Compound; Space group; Case; Theory; Remark; Result
LaPtGeSi2; P4/nmm; -; r2SCAN; -; volume 19 Å³/atom
In3Pt2; P63/mmc, no. 194; -; r2SCAN; -; volume 21 Å³/atom
CdHfO4Rb2; P2/m, no. 10; -; r2SCAN; -; formation energy -2.3 eV/atom
CaF3Tl; Pm-3m, no. 221; -; r2SCAN; -; "density 5.71 g/cm³; energy above competing phases 43 meV/atom; cohesive energy 4.62 eV/atom"
fluorite-type lanthanum dihydride; Fm-3m, no. 225; -; r2SCAN+rVV10; -; net magnetic moment 0.0 μB/atom
DyIrSn; P-62m; -; r2SCAN; 4f moments left out; net magnetic moment 0.0 μB/atom
Ti3Cd2C2; R-3m; -; r2SCAN; -; net magnetic moment 0.0 μB/atom
Si in Ge(001) under −1.5% strain exposed to Bi at Δμ_Bi = −0.03 eV; -; -; VASP (PBE); -; "surface energy 0.320 J/m²; clearing potential -0.537 eV; mean surface stress -0.367 N/m; distance to a phase boundary 0.51 eV; segregation energy 0.0938 eV"
In2Se24Sm11Tl11; P-3m1, no. 164; -; r2SCAN+rVV10; 4f levels left out; calculated band gap 0.2 eV
CrB-type IrTh; -; -; r2SCAN; -; "surface energy of the lowest termination of the easiest face 1.09 J/m²; work function of the lowest termination of the easiest face 3.90 eV"
Br4Rb2Sr; C2, no. 5; -; r2SCAN; -; "density 3.85 g/cm³; energy above competing phases 24 meV/atom; cohesive energy 3.40 eV/atom"
(1-10) Cs7Li2O8Si2 surface; P-1, no. 2; -; PBE; -; work function 1.6 eV
(001) AsNaRh2Zn surface; I4/mmm, no. 139; -; r2SCAN+rVV10; -; work function 2.3 eV
1.4-µm-thick Al3GaAs4 doped at 2×10¹⁶ cm⁻³; -; -; band-to-band tunnelling in the simulated diode, from HSE06-matched PBE bands; an upper limit; log10 of the tunnelling current at breakdown -20 A/cm²
(010) orthorhombic tungsten monoboride surface; -; -; RPBE; -; "adsorption energy of N by RPBE -0.89 eV; adsorption energy of O by RPBE -0.39 eV; adsorption energy of N less that of O by RPBE -0.49 eV"
(010) AsPb2Pd2 surface; Cmc21, no. 36; -; r2SCAN+rVV10; -; surface energy 0.3 J/m2
(111) cubic rhenium trioxide surface; -; alternative slab cut; r2SCAN; -; surface energy 2.5 J/m2
Zr3Al; Pm-3m; (110) surface; PBE; -; surface energy 1.9 J/m2
orthorhombic cesium strontium chloride; Pnma, no. 62; -; r2SCAN+rVV10; -; volume 35 Å³/atom
Na-doped SnS (10^18.8 cm⁻³) grown at 275 °C with an anion share of 1; -; -; VASP (PBEsol with hybrid band edges); in holes, at the solubility limit; log10 of the doping limit per cm³ 19.61
HoIrSi; Pnma; (101) surface; RPBE; -; adsorption energy of N by RPBE -0.97 eV
ordered Ge0.75Si0.25O2; C2/m, no. 12; start: r²SCAN; G₀W₀@r2SCAN; -; "least direct gap by G0W0 from r2SCAN 5.31 eV; excess of the least direct gap over the band gap by G0W0 from r2SCAN 0.00 eV"
Cl2TeZn2; I-4m2, no. 119; -; r2SCAN+rVV10; -; "density 4.31 g/cm³; energy above competing phases 84 meV/atom; cohesive energy 2.68 eV/atom"
Hf8Ni9Sn8; P-4m2, no. 115; O interstitial; r2SCAN; -; "binding energy of one added O atom 2.01 eV; volume that one added O atom takes up 9.1 Å³; change of the cell's net moment with one O atom added 0.00 μB"